## MoOBr2 on tetragonal MoSi2(112) with Si termination
rev-vdW-DF2 results
remark: some starts fell apart, so it may be short-lived
ΔZPE_ads: 0.03 eV
net atoms-in-molecules (AIM) charge of the adsorbate: -1.57 e
work function change upon adsorption at one adsorbate per 1.24 nm²: 0.39 eV
maximum harmonic vibrational wavenumber of the adsorbate: 658 cm^-1

## MoOBr3* on Mo(111)
rev-vdW-DF2 results
remark: some starts fell apart, so it may be short-lived
ΔZPE_ads: 0 eV
net atoms-in-molecules (AIM) charge of the adsorbate: -1.77 e
work function change upon adsorption at one adsorbate per 1.2 nm²: 0.43 eV
maximum harmonic vibrational wavenumber of the adsorbate: 461 cm^-1

## SiH3Cl adsorbed on the Co/Si termination of CoSi2(110)
rev-vdW-DF2 results
remark: some starts fell apart, so it may be short-lived
ΔZPE_ads: 0.02 eV
net atoms-in-molecules (AIM) charge of the adsorbate: 0.01 e
work function change upon adsorption at one adsorbate per 1.21 nm²: -0.54 eV
maximum harmonic vibrational wavenumber of the adsorbate: 2202 cm^-1

## SiCl2F2 adsorbed on the Ni/Si termination of NiSi(111)
rev-vdW-DF2 results
ΔZPE_ads: 0.02 eV
net atoms-in-molecules (AIM) charge of the adsorbate: -0.05 e
work function change upon adsorption at one adsorbate per 1.16 nm²: 0.02 eV
maximum harmonic vibrational wavenumber of the adsorbate: 947 cm^-1

## SiCl2* on Rh(111)
rev-vdW-DF2 results
ΔZPE_ads: 0.04 eV
net atoms-in-molecules (AIM) charge of the adsorbate: 0.47 e
work function change upon adsorption at one adsorbate per 1.01 nm²: 0.04 eV
maximum harmonic vibrational wavenumber of the adsorbate: 556 cm^-1

## RuCl2(CO)3 adsorbed on Ru(0001)
rev-vdW-DF2 results
remark: some starts fell apart, so it may be short-lived
ΔZPE_ads: -0.06 eV
net atoms-in-molecules (AIM) charge of the adsorbate: -1.12 e
work function change upon adsorption at one adsorbate per 1.02 nm²: 0.42 eV
maximum harmonic vibrational wavenumber of the adsorbate: 2015 cm^-1

## SiHI3* on Cu(111)
rev-vdW-DF2 results
remark: some starts fell apart, so it may be short-lived
ΔZPE_ads: -0.03 eV
net atoms-in-molecules (AIM) charge of the adsorbate: 0.00 e
work function change upon adsorption at one adsorbate per 0.9 nm²: -1.02 eV
maximum harmonic vibrational wavenumber of the adsorbate: 2073 cm^-1

## CH2NH adsorbed on Si-terminated C54-TiSi2(111)
rev-vdW-DF2 results
ΔZPE_ads: 0.08 eV
net atoms-in-molecules (AIM) charge of the adsorbate: -1.23 e
work function change upon adsorption at one adsorbate per 1.36 nm²: -0.44 eV
maximum harmonic vibrational wavenumber of the adsorbate: 3398 cm^-1

## Al(CH3CH(CH2)CH3)2Cp adsorbed on Al/Co-terminated CoAl(110)
rev-vdW-DF2 results
ΔZPE_ads: -0.09 eV
net atoms-in-molecules (AIM) charge of the adsorbate: -0.82 e
work function change upon adsorption at one adsorbate per 1.6 nm²: -0.63 eV
maximum harmonic vibrational wavenumber of the adsorbate: 3060 cm^-1

## HCl on Si-terminated Mo3Si(110)
rev-vdW-DF2 results
ΔZPE_ads: 0.03 eV
net atoms-in-molecules (AIM) charge of the adsorbate: -0.03 e
work function change upon adsorption at one adsorbate per 1.35 nm²: -0.05 eV
maximum harmonic vibrational wavenumber of the adsorbate: 2503 cm^-1

## I2 adsorbed on Si-terminated TaSi2(10-12)
rev-vdW-DF2 results
ΔZPE_ads: 0.01 eV
net atoms-in-molecules (AIM) charge of the adsorbate: -0.29 e
work function change upon adsorption at one adsorbate per 1.53 nm²: 0.67 eV
maximum harmonic vibrational wavenumber of the adsorbate: 129 cm^-1

## CH3NCH2 adsorbed on Si-terminated IrSi(011) (axes b < a < c)
rev-vdW-DF2 results
ΔZPE_ads: 0.05 eV
net atoms-in-molecules (AIM) charge of the adsorbate: -0.80 e
work function change upon adsorption at one adsorbate per 1.57 nm²: -0.27 eV
maximum harmonic vibrational wavenumber of the adsorbate: 3005 cm^-1

## SiCl3F on Si-terminated NbSi2(10-12)
rev-vdW-DF2 results
ΔZPE_ads: 0.02 eV
net atoms-in-molecules (AIM) charge of the adsorbate: -0.05 e
work function change upon adsorption at one adsorbate per 1.53 nm²: 0.06 eV
maximum harmonic vibrational wavenumber of the adsorbate: 899 cm^-1

## Al(CH3CH(CH2)CH3)2(acac) adsorbed on Al/Rh-terminated RhAl(110), acac: acetylacetonate
rev-vdW-DF2 results
ΔZPE_ads: -0.07 eV
net atoms-in-molecules (AIM) charge of the adsorbate: -1.18 e
work function change upon adsorption at one adsorbate per 1.77 nm²: -0.55 eV
maximum harmonic vibrational wavenumber of the adsorbate: 3031 cm^-1

## SiCl2I2 adsorbed on Ni-terminated δ-Ni2Si(100) (axes b < a < c)
rev-vdW-DF2 results
remark: some starts fell apart, so it may be short-lived
ΔZPE_ads: 0.01 eV
net atoms-in-molecules (AIM) charge of the adsorbate: 0.08 e
work function change upon adsorption at one adsorbate per 1.05 nm²: -0.61 eV
maximum harmonic vibrational wavenumber of the adsorbate: 562 cm^-1

## F* on Si-terminated PtSi(011) (lattice axes b < a < c)
rev-vdW-DF2 results
ΔZPE_ads: 0.06 eV
net atoms-in-molecules (AIM) charge of the adsorbate: -0.85 e
work function change upon adsorption at one adsorbate per 1.58 nm²: 0.12 eV
maximum harmonic vibrational wavenumber of the adsorbate: 641 cm^-1